r²SCAN gives AuS (C2/m) (-2.25% biaxial strain in the (100) plane) a theoretical VBM–CBM gap of 1.00 eV.

PET-OMat-S (machine-learned potential) predicts that tetragonal KMnF$_2$Cl$_2$ (P4/mmm) has a C$_{44}$ of 13.92 GPa, a ν$_H$ of 0.288, an aggregate compressional wave velocity V$_P$ of 5.019 km s⁻¹, a polycrystalline shear wave velocity of 2.739 km s⁻¹ and a θ$_D$^el of 328.2 K.

TM predicts that monoclinic La$_4$PAsSb$_2$ (P2/m) has a theoretical VBM–CBM gap of 0.00 eV.

GGA-PBEsol predicts that rhombohedral PdAu$_2$Sn$_4$ (R$\bar{3}$m) has a mean density of states in a window of roughly ±0.2 eV centred on E$_F$ of 0.421 states/eV per atom.

BEEF-vdW predicts that orthorhombic MgSc$_2$O$_4$ (Imma) (remark: doubtful) has a hole effective mass (harmonic mean over directions) of 3.180 m0.

GGA-PBEsol gives cubic ScPdNi$_4$ (F$\bar{4}$3m) (+1.5% [110] uniaxial strain) (remark: without LO-TO splitting) a highest-frequency Γ mode without LO–TO splitting of 375 cm⁻¹.

LDA predicts that Zr5Sn3O16 (P1) (remark: doubtful: it includes the strain energy of another functional's geometry) has an enthalpy of formation of -3.14 eV per atom.

CHGNet 0.3.0 (machine-learned potential) gives Cs2LiMoF6 (Fm-3m) a lowest q = 0 optical phonon frequency ν$_{opt}$ (minus sign if imaginary) of 61.81 cm⁻¹.